Calculated properties

- SnSe2 (R-3m): r²SCAN+rVV10 B0 32 GPa